First-principles data

With r2SCAN+rVV10, we obtain for monoclinic B₂SO₆(101̄) (P2₁/c) a surface formation energy of 0.41 J m-2.
With DFT-PBEsol, we obtain for rhombohedral Zr₂Cd₃(011̄8) (R3̄m) a surface formation energy of 1.10 J m-2.
Calculations on rhombohedral LiPaO₃(0001) (R3̄m) with r2SCAN+rVV10 yield a surface formation energy of 0.75 J m-2.
With DFT-r2SCAN, we obtain for the (100) surface of Fe2Al2Ge (C2/m) a surface formation energy of 1.51 J m-2.
Calculations on triclinic Zn₁₅PtHf₁₆O₄₈(112) (P1) with DFT-r2SCAN yield a surface formation energy of 1.46 J m-2.
Calculations on tetragonal LaAgAl₃(001) (I4mm) with DFT-r2SCAN yield a surface formation energy of 1.29 J m-2.
Calculations on rhombohedral Li₃Sr₂Bi(112̄6) (R3̄m) with r2SCAN+rVV10 yield a surface formation energy of 0.49 J m-2.
Calculations on orthorhombic Sc₂TiO₅(203) (Pnma) with DFT-r2SCAN yield a surface formation energy of 1.01 J m-2.
Calculations on monoclinic Na₆BiTaO₈(011) (P2) with DFT-r2SCAN yield a surface formation energy of 0.66 J m-2.
Calculations on orthorhombic ordered TiGe₀.₂₅Si₁.₇₅(112) (I2₁2₁2₁) with DFT-r2SCAN yield a surface formation energy of 1.76 J m-2.
Calculations on the (120) surface of CdZn3S4 (Pmn21) with r2SCAN+rVV10 yield a surface formation energy of 0.61 J m-2.
Calculations on a (101̄1) slab of trigonal barium metaniobate (BaNb₂O₆) (P3̄1m) with DFT-r2SCAN yield a surface formation energy of 0.58 J m-2.
Calculations on the (105) surface of Hf2TiN (Immm) with DFT-r2SCAN yield a surface formation energy of 2.14 J m-2.
With DFT-r2SCAN, we obtain for orthorhombic Mg₃Mo₂O₉(103) (Pnma) (remark: perhaps lowered by a distortion) a surface formation energy of 0.55 J m-2.
Calculations on the (130) surface of BaZnOS (Cmcm) with DFT-r2SCAN yield a surface formation energy of 0.58 J m-2.
With r2SCAN+rVV10, we obtain for the (100) surface of Sr4SnTeSe (I212121) (remark: may be polar) a surface formation energy of 0.76 J m-2.